Simulation summary

| Compound | Space group | System | Functional | Remark | Ionization potential (IP) [eV] |
|---|---|---|---|---|---|
| SrLi$_4$As$_2$(11-20) surface | R-3m, #166 | 10.9 Å slab | DFT-LDA | - | 4.1 |
| Cu$_2$GeS$_3$(110) surface | Cmc2$_1$, #36 | 11.1 Å slab | r2SCAN+rVV10 | - | 5.3 |
| In4AlP4Sb | Cm | (11-20) surface, 6.3 Å film | HSE06 hybrid DFT | - | 5.4 |
| KNO$_2$(010) surface | P2$_1$/c, #14 | 4.8 Å slab | DFT-LDA | - | 5.3 |
| K$_3$H$_2$F(100) surface | Immm, #71 | 9.7 Å slab | r2SCAN+rVV10 | - | 3.7 |
| Al$_2$Ga$_2$InP$_5$(100) surface | I-4m2, #119 | 3.9 Å slab | DFT-LDA | - | 5.6 |
| Th$_2$S$_2$SeH$_2$ | - | cerium replacing thorium (Ce$_{\mathrm{Th}}$) in a sheet, doped with 25% cerium | DFT (PBEsol) | doubtful | 7.2 |
| FrCdI3 | C2/m | (001) surface, 18.2 Å film | HSE06 hybrid DFT | - | 6.6 |